## Ca9Ga10Nb2Si6O42 [P1]
r2SCAN meta-GGA results
energy above hull: 47 meV/atom
cohesive energy: 5.76 eV/atom
density: 4.10 g/cm³

## La2Au3 [I4/mmm]
r2SCAN meta-GGA results
mean Bader basin volume (La): 21.6 Å³
mean Bader basin volume (Au): 27.6 Å³

## Ti3NbAl3 [P63/m]
r2SCAN meta-GGA results
volume: 16.3 Å³/atom

## C13H8BrI2NO [P-1]
r2SCAN+rVV10 shifted to the HSE06 gap results
refractive index at 589 nm (at 34° from a): 1.67
refractive index at 589 nm (at 30° from b): 2.11
refractive index at 589 nm (at 34° from c): 2.59

## BaCaBr4 [P2/c]
r2SCAN+rVV10 shifted to the HSE06 gap results
onset of direct absorption at 1 per μm: 5.84 eV
calculated onset above band gap: 0.10 eV
onset of direct absorption at 10 per μm: 6.25 eV
direct absorption at 589 nm: 0.00 per μm
efficiency of an ideal solar cell 0.5 μm thick by direct absorption: 0.0 %

## Ruddlesden-Popper K3Mn2F7
r2SCAN+U results
largest spin moment within a sphere: 4.22 μB

## CuNbO3 [Pnma]
r2SCAN meta-GGA results
electron mass (along a): 0.49 m_e
electron mass (along b): 0.57 m_e
electron mass (along c): 0.80 m_e

## Ni5Ga2Ge [I4/mmm]
r2SCAN meta-GGA results
unscreened plasma energy of free electrons: 3.96 eV
least unscreened plasma energy over polarisations: 3.88 eV
lowest plasmon: 17.77 eV
plasmonic quality −ε1/ε2 at 633 nm: 0.58
sunlight absorbed by an opaque piece: 37 %
daylight through a 10 nm film: 30 %

## ZrZnGe [I4/mmm]
r2SCAN meta-GGA results
resistivity times mean free path along worst axis: 27.6 ×10⁻¹⁶ Ω m²

## Rb3VO3Se [P21/m]
r2SCAN meta-GGA results
electron mass (along b): 4.2 m_e
electron mass (at 18° from [10−1]): 5.3 m_e
electron mass (along [101]): 8.2 m_e

## Rb4P2S6·6H2O [P21/c]
r2SCAN meta-GGA results
hole mass (along c): 16 m_e
hole mass (along b): 19 m_e
hole mass (normal to the bc plane): 38 m_e

## Au3F8 [P21/c]
r2SCAN+rVV10 results
elastic constant (C46): -3.2 GPa